An H atom (of a hydroxyl; nearest O at 0.972 and 2.37 Å; its O has Ga at 1.96 Å (which has 4 O), In at 2.28 Å (5 O), In at 2.35 Å (5 O)) at interstitial H (charge +1; as a hydroxyl; nearest metals Ga at 2.4 Å, In at 2.7 Å, In at 2.7 Å, Ga at 2.9 Å and Ga at 3.1 Å) in amorphous InGaZnO_x (In/Ga/Zn molar ratio 4/1/1) was studied in LAK on r2SCAN geometries (remark: such values missed their lab check, which had only other elements; a learned potential made the glass), where its nuclear quadrupole coupling constant C_Q of ²H equals 0.283 MHz and its EFG tensor asymmetry equals 0.05.
The reaction [C6H6N]* + Mo(C6H6)2 → [C6H6N]Mo(C6H6)* + C6H6 at a full inhibitor layer of aniline (bound by aniline → C6H6N* + ½ H2; 4.5 per nm²), less one molecule per cell, on clean (100) surface of TiN (1.78 nm² cell) was studied in r2SCAN+rVV10 (remark: not checked against measurements; a structure isn't fully relaxed; an unconfirmed saddle; other bonds change too), where its ΔE_TS (vs. separated reactants) equals 1.21 eV.
Within r2SCAN+rVV10, an adsorbed ruthenium cluster of 2 atoms on the clean Ta-terminated θ-TaN(0001) surface (lowest form found, unreacted with the surface) (remark: this method missed its lab check; the program warned about an electronic state; the slab's magnetism may be an artefact) is found to have an E_b/n relative to isolated adatoms (positive = attractive) of -0.18 eV, an energy to remove one atom from the cluster as an isolated adatom of -0.36 eV, an energy per metal atom referenced to the bulk phase of the metal of -0.13 eV and a binding energy per atom relative to free atoms (positive = bound) of 6.80 eV.
Within RPBE//r2SCAN+rVV10, a neutral N atom on C's site in 4H-SiC(0001):H (0.98 nm² cell) (remark: r2SCAN+rVV10 missed its lab check) is found to have a ΔE_seg(L6→L2), negative for favourable segregation of -0.07 eV and a segregation energy from the sixth to the fourth atomic layer, negative if favourable of 0.07 eV.
A C atom (in C9H24N3Zr; bonded to 3 H and C; one of 3 alike) of the adsorbed product of the step O-H* + Zr(NEtMe)4 → O-Zr(NEtMe)3* + HNEtMe on α-cristobalite SiO2(101) with 4.9 single silanols per nm² (coverage 0.61 per nm²) was studied in r2SCAN ΔSCF on r2SCAN+rVV10 geometries (remark: not checked against measurements; the product may have lower forms), where its core-level C 1s binding-energy shift (relative to C bonded to 3 H and C in gaseous Zr(NEtMe)4) equals -0.02 eV, its initial-state part of the C 1s shift (relative to C bonded to 3 H and C in gaseous Zr(NEtMe)4) equals 0.47 eV and its final-state (screening) part of the C 1s shift (relative to C bonded to 3 H and C in gaseous Zr(NEtMe)4) equals -0.49 eV.
the gas-phase dissociative ionization e⁻ + ScO(OH) → Sc(OH) + O⁺ + 2 e⁻ was studied in CCSD(T)//ωB97X-D3(BJ) (remark: not checked against measurements), where its thermodynamic threshold (T = 0 K) equals 20.05 eV.
Within LAK on r2SCAN geometries, an O atom (bonded to 2 In and 2 Ga; 3.51 Å from the defect) at interstitial H (charge +1; as a hydroxyl; nearest metals Ga at 2.4 Å, Ga at 2.4 Å, In at 2.9 Å, In at 3.1 Å and Ga at 3.1 Å) in amorphous InGaZnO_x (In/Ga/Zn molar ratio 2/2/1) (remark: such values missed their lab check; a learned potential made the glass) is found to have a ¹⁷O QCC (C_Q) of 3.30 MHz.
Within ωB97M(2)//PBE0-D3(BJ), the gas-phase reaction Zr(MeCp)2Me(OMe) + NH3 → Zr(MeCp)Me(NH2)(OMe) + MeCpH (remark: not checked against measurements; the barrier from the reactants' complex may be much higher) is found to have a ΔH‡ (298 K), one step, relative to separated reactants of 150.5 kJ mol⁻¹.